{"formula": "a-Ga-Zn-O (cation ratio Ga:Zn = 1:2)", "case": "Zn atom (bonded to 4 O; 3.18 Å from the defect) at an O vacancy holding one H (charge -1; as H on metal; the missing O was bonded to 1 Ga and 2 Zn; nearest metals Zn at 1.3 Å, Zn at 2.0 Å, Ga at 2.7 Å, Ga at 3.2 Å and Ga at 3.4 Å)", "xc": "r²SCAN", "remark": "not checked against measurements; a learned potential made the glass; metals trap two of the electrons, and in HSE06 such forms are almost never as stable as charge +1; without the cell's charged background, about 0.2 eV higher per unit of positive charge; with the core hole its sign may differ", "initial-state ΔBE(Zn 1s) vs. the Zn mean in the defect-free film [eV]": -0.07, "initial-state ΔBE(Zn 1s) vs. the same atom without the defect [eV]": -0.04}